- β-Ga2O3 (C2/m), Os on Ga's site, in its lowest form at each charge: HSE06 hybrid DFT (remark: the supercell may bias an open shell's anisotropy; not checked against measurements) formation enthalpy change ΔHf of the defect (q = +2, EF = E_VBM) at -1.5% hydrostatic volumetric strain 68 meV, formation enthalpy change ΔHf of the defect (q = +2, EF = E_VBM) at +1.5% hydrostatic volumetric strain -67 meV, formation enthalpy change of the defect in charge state +2 with -2% equibiaxial strain in the (001) plane, Fermi energy at the valence-band edge 91 meV, formation enthalpy change of the defect in charge state +2 with +2% equibiaxial strain in the (001) plane, Fermi energy at the valence-band edge 81 meV, strain-induced shift in formation energy for charge state q = +2 with EF at the valence band maximum, uniaxial stress along [100], ε = -1% -11 meV, strain-induced shift in formation energy for charge state q = +2 with EF at the valence band maximum, uniaxial stress along [100], ε = +1% 13 meV
- aluminium nitride, Ag_Al center, minimum-energy configuration at every charge state: HSE06 hybrid DFT (remark: not checked against measurements) formation enthalpy change ΔHf of the defect (q = -1, EF = E_VBM) at -1.5% hydrostatic volumetric strain 192 meV, formation enthalpy change ΔHf of the defect (q = -1, EF = E_VBM) at +1.5% hydrostatic volumetric strain -188 meV, formation enthalpy change of the defect in charge state -1 with -2% equibiaxial strain in the (001) plane, Fermi energy at the valence-band edge 638 meV, formation enthalpy change of the defect in charge state -1 with +2% equibiaxial strain in the (001) plane, Fermi energy at the valence-band edge -673 meV, change in defect formation energy at -1% strain under uniaxial stress along [100] for charge state -1, most favorable orientation, Fermi level at the VBM 117 meV, change in defect formation energy at +1% strain under uniaxial stress along [100] for charge state -1, most favorable orientation, Fermi level at the VBM -124 meV
- 4H-carborundum, F_C–Oᵢ center, minimum-energy configuration at every charge state: HSE06 hybrid DFT (remark: not checked against measurements) formation enthalpy change ΔHf of the defect (q = +1, EF = E_VBM) at -1.5% hydrostatic volumetric strain 210 meV, formation enthalpy change ΔHf of the defect (q = +1, EF = E_VBM) at +1.5% hydrostatic volumetric strain -204 meV, formation enthalpy change of the defect in charge state +1 with -2% equibiaxial strain in the (001) plane, Fermi energy at the valence-band edge 484 meV, formation enthalpy change of the defect in charge state +1 with +2% equibiaxial strain in the (001) plane, Fermi energy at the valence-band edge -401 meV, change in defect formation energy at -1% strain under uniaxial stress along [100] for charge state +1, most favorable orientation, Fermi level at the VBM 61 meV, change in defect formation energy at +1% strain under uniaxial stress along [100] for charge state +1, most favorable orientation, Fermi level at the VBM -110 meV
- monoclinic zirconium(IV) oxide (No. 14), Cr_Zr center, minimum-energy configuration at every charge state: HSE06 hybrid DFT (remark: the supercell may bias an open shell's anisotropy; not checked against measurements) formation enthalpy change ΔHf of the defect (q = -1, EF = E_VBM) at -1.5% hydrostatic volumetric strain -48 meV, formation enthalpy change ΔHf of the defect (q = -1, EF = E_VBM) at +1.5% hydrostatic volumetric strain 69 meV, formation enthalpy change of the defect in charge state -1 with -2% equibiaxial strain in the (001) plane, Fermi energy at the valence-band edge -112 meV, formation enthalpy change of the defect in charge state -1 with +2% equibiaxial strain in the (001) plane, Fermi energy at the valence-band edge 139 meV, strain-induced shift in formation energy for charge state q = -1 with EF at the valence band maximum, uniaxial stress along [100], ε = -1% 21 meV, strain-induced shift in formation energy for charge state q = -1 with EF at the valence band maximum, uniaxial stress along [100], ε = +1% -16 meV